Simulation summary

formula; space group; theory; result
SeS2; P1, no. 1; r²SCAN and r²SCAN+rVV10; "largest electro-optic tensor element r_ij 7.69 pm/V; maximum electro-optic figure of merit n³r 86.1 pm/V; largest electro-optic n³r normalised to the permittivity along the field 15.6 pm/V"
β-W; -; r2SCAN meta-GGA; one-dimensional rms displacement of W atoms at 298 K 0.049 Å